## HfF₄(100) with a single extra HfF₄ formula unit, reaction HfH3* + F* + H2(g) → HfH4* + HF(g) at the added Hf atom (originally bonded to 6 F), 1.52 nm² surface cell
rev-vdW-DF2//r2SCAN+rVV10 results
remark: not checked against measurements
reaction energy of the ligand's uptake: 1.20 eV

## O vacancy with 2 H atoms added near the interface between amorphous Al₂O₃ and β-Ga₂O₃(-201), a-Al₂O₃ side of interface 1, d = 3.1 Å
r²SCAN results
remark: one site in one model; the passivant doesn't stay bonded at the defect; its depth differs with its charge; the same calculation in HSE06 missed its lab check
transition level above valence band of β-Ga2O3 (+4/+2): 2.04 eV

## bare Ir(111), surface Ir atom (bonded to 9 Ir, and to N and Ti of the adsorbate; 0.2 Å above the adsorbate-free surface's top heavy atom; one of 2 alike) beside the adsorbed product of the step Ti(NMe2)4 → Ti(NMe2)3* + NMe2*, coverage 0.98 per nm²
r2SCAN+rVV10 results
remark: the product may have lower forms
shortest bond length Ir-Ir: 2.67 Å
longest bond length Ir-Ir: 2.86 Å
bond length Ir-N (to the adsorbate): 2.16 Å
bond length Ir-Ti (to the adsorbate): 2.69 Å

## an O vacancy with added H near the interface of amorphous HfO2 on amorphous Al2O3, 0.1 Å into the amorphous Al2O3 from interface 1
HSE06 results
remark: one site in one model; the passivant doesn't stay bonded at the defect; this method missed its lab check
isotropic Hf-177 hyperfine coupling of the atom with the most spin (charge state +2): 98.0 MHz

## loss of one H atom from adsorbed CH₃CH₂NCH₂ to the surface, forming CH₂CH₂NCH₂* and H*, on Al-terminated Ni₂Al₃(10-11)
rev-vdW-DF2 results
remark: not checked against measurements
reaction energy (each species adsorbed separately): 0.13 eV

## 4H-SiC (space group P6₃mc), substitutional osmium on the silicon site (OsSi), 4H polytype, charge -1, spin 1/2, on the hexagonal site of Si, about Cs symmetry, nucleus: Os with 4 C at 2.00 to 2.06 Å, part of the defect and with the most spin
DD-PBE0 on HSE06 geometries results
remark: transition-metal guests' couplings missed their lab check; the orbital term is left out, and may be large; the isotropic part lacks core polarization
axial ¹⁸⁹Os hyperfine coupling b (A∥ = a + 2b): 77.9 MHz

## chlorinated monoclinic HfO2(-111), with 9.2 Cl per nm², ligand transfer Cl* + H(Me2amd) → Me2amd* + HCl (Me2amd = N,N'-dimethylacetamidinate), which hands Me2amd to a top Hf atom (originally bonded to 4 O and 3 Cl), 1.31 nm² cell
RPBE//r2SCAN+rVV10 results
remark: not checked against measurements; a far lower form of the product probably exists; a surface atom is also pulled from its site; includes a rearrangement after desorption; includes the strain of a crowded layer; the product has a lower form
desorption energy of the gaseous product: -0.49 eV

## wurtzite AlN (space group P63mc), B on Al's site next to Mg on Al's site, charge 0, spin 1/2, about Cs symmetry, nucleus: Al with 4 N at 1.89 to 1.90 Å, 4.6 Å from the atom with the most spin, mean of 2 alike
PBEsol on HSE06 geometries results
remark: the isotropic part lacks core polarization
isotropic ²⁷Al hyperfine coupling a: 3.54 MHz
axial ²⁷Al hyperfine coupling b (A∥ = a + 2b): 1.42 MHz

## hydroxylated hexagonal La₂O₃(0001) surface with 10.0 OH/nm², band of the O-H stretch of OH bonded to Hf and La (one mode per cell) at the reacting site after the step O-HfCl3* + H2O → O-HfCl2(OH)* + HCl (earlier: HfCl4 binds at O-H and loses Cl as HCl), cell area 1.2 nm²
PBEsol results
remark: not checked against measurements; one of several forms of this termination; the product may have lower forms
infrared intensity (per cell, field normal to the surface): 6.9 km/mol

## gas-phase ligand exchange Ir(acac)(cod) + SiH3N(CH3)2 → Ir(N(CH3)2)(cod) + SiH3OC(CH3)(CHC(CH3)(O)), acac: acetylacetonate, cod: 1,5-cyclooctadiene
ωB97M-V//ωB97X-D3(BJ) results
remark: not checked against measurements
reaction enthalpy at 298 K: 171.6 kJ/mol
Gibbs energy of reaction at 100 °C and 1 bar: 165.2 kJ/mol
Gibbs energy of reaction at 200 °C and 1 bar: 163.8 kJ/mol
Gibbs energy of reaction at 300 °C and 1 bar: 162.3 kJ/mol
Gibbs energy of reaction at 400 °C and 1 bar: 160.9 kJ/mol

## gaseous ScH3, name: scandium trihydride
binary-encounter-Bethe (BEB) theory on G0W0 levels//ωB97X-D3(BJ) results
remark: not checked against measurements
total electron-impact ionization cross section at 100 eV: 5.45 Å²
total electron-impact ionization cross section at 200 eV: 4.13 Å²
total electron-impact ionization cross section at 500 eV: 2.36 Å²
total electron-impact ionization cross section at 1000 eV: 1.42 Å²

## H₂O* + Cl* ⟶ HCl* + OH* on the mixed Ni-Si termination of NiSi(010) with axes b < a < c
RPBE//rev-vdW-DF2 results
remark: not checked against measurements
reaction energy (each species adsorbed separately): 0.42 eV